DFT results

We ran TASK on a single oxygen vacancy flanked by 2 N that substitute for 2 O, near the interface of amorphous HfO₂ on amorphous InGa₃Zn₂O₈ (0.2 Å into the amorphous HfO2 from interface 1) (remark: one site in one model; shallow levels aren't counted; includes a wider rearrangement of the stack; the defect moves or rebonds away from this site; a nearby site is lower; a lower state of another sort isn't counted) and found that its energetically favored charge state with the Fermi level at the top of the valence band of amorphous InGa₃Zn₂O₈ is 5 e. We ran r2SCAN on oxygen vacancy with incorporated nitrogen near the interface between amorphous Al₂O₃ and the amorphous InGa₃Zn₂O₈ beneath it (0.4 Å into the amorphous Al2O3 from interface 2) (remark: one site in one model; shallow levels aren't counted; the defect moves or rebonds away from this site; includes a wider rearrangement of the stack; a more oxidized form may be more stable) and found that its energetically favored charge state with the Fermi level at the top of the valence band of amorphous InGa₃Zn₂O₈ is 5 e.